Computed values

Within PBEsol+D3(BJ), In3AlSb2As2 [Amm2] (remark: doubtful: it includes the strain energy of another functional's geometry) is found to have a formation energy referenced to the Amm2 phases of In3AlSb4 and In3AlAs4 of 22.53 meV per atom.